optB88-vdW run on Hf-Nb-Mn-Al compound Hf2NbMn8Al (P3m1), Zr_Hf center (next to 3 Al, 12 Mn and 1 Nb), sublattice concentration 1/6 finished: density of states N(E) averaged over approximately EF ± 0.4 eV = 1.229 states/eV per atom, spin polarization ratio near the Fermi energy = 2.36 %, M_tot per cell = 2.03 μB, largest single-site spin moment (m_max) = 0.481 μB
DFT-PBEsol run on Ti3VC2P2 (P3m1), neutral P-on-C antisite (next to 3 Ti and 3 V), 32-atom cell finished: density of states N(E) averaged over approximately EF ± 0.4 eV = 0.413 states/eV per atom
AM05 run on V-Ga compound VGa3 (I4/mmm), Hg_Ga center (site 2 of 2), sublattice concentration 1/27 finished: density of states N(E) averaged over approximately EF ± 0.4 eV = 0.358 states/eV per atom
r2SCAN+rVV10 run on gold silver aluminum telluride Au2AgAlTe4 (I-42m), Mn_Au center, sublattice concentration 1/8 finished: density of states N(E) averaged over approximately EF ± 0.4 eV = 0.499 states/eV per atom, spin polarization ratio near the Fermi energy = 5.16 %, M_tot per cell = 4.211 μB, largest single-site spin moment (m_max) = 4.405 μB
DFT-PBEsol run on Nb-Ni-Cu compound Nb4NiCu3 (Pmm2) finished: density of states N(E) averaged over approximately EF ± 0.4 eV = 0.713 states/eV per atom
HISS run on magnesium rhodium germanide Mg3Rh3Ge (R-3m) finished: density of states N(E) averaged over approximately EF ± 0.4 eV = 0.138 states/eV per atom
r2SCAN+rVV10 run on RhZn2Ga (P4/mmm), neutral Ga vacancy, 32-atom cell finished: density of states N(E) averaged over approximately EF ± 0.4 eV = 0.400 states/eV per atom
DFT-PBEsol run on Mn-Cu-Sn compound MnCu4Sn (Cm), Va_Sn⁰ center, supercell size: 36 atoms finished: density of states N(E) averaged over approximately EF ± 0.4 eV = 0.380 states/eV per atom, spin polarization ratio near the Fermi energy = -2.82 %, M_tot per cell = 0.302 μB, largest single-site spin moment (m_max) = 4.025 μB
DFT (LDA) run on Ag-In-Sn compound Ag14InSn (P4/mmm) finished: density of states N(E) averaged over approximately EF ± 0.4 eV = 0.287 states/eV per atom
r2SCAN+SOC run on iridium nickel silicide IrNiSi (F-43m) finished: density of states N(E) averaged over approximately EF ± 0.4 eV = 0.406 states/eV per atom
DFT-r2SCAN run on Mg-Hf-Cu-Zn compound MgHfCuZn (F-43m), Va_Mg⁰ center, supercell size: 32 atoms finished: density of states N(E) averaged over approximately EF ± 0.4 eV = 0.359 states/eV per atom
DFT-r2SCAN run on platinum nickel silicide Pt7NiSi8 (Pm) finished: density of states N(E) averaged over approximately EF ± 0.4 eV = 0.247 states/eV per atom
rev-vdW-DF2 run on Ru2NiAg (Cmmm), In substituting for Ag, 1 in 9 finished: density of states N(E) averaged over approximately EF ± 0.4 eV = 1.444 states/eV per atom
DFT-r2SCAN run on ordered Hf0.5Zr0.25Ti0.25PdGe2 (I4mm) finished: density of states N(E) averaged over approximately EF ± 0.4 eV = 0.531 states/eV per atom, mixing energy relative to HfTiPd2Ge4 and HfZrPd2Ge4 in the P4mm structure = 6.113 meV/atom
DFT-HSE06 run on h-TiAl2, Ag_Al center (site 1 of 3), sublattice concentration 1/24 finished: density of states N(E) averaged over approximately EF ± 0.4 eV = 0.359 states/eV per atom
TPSS run on strontium palladium germanide Sr2Pd3Ge (R-3m), Va_Pd⁰ center, supercell size: 24 atoms finished: density of states N(E) averaged over approximately EF ± 0.4 eV = 0.425 states/eV per atom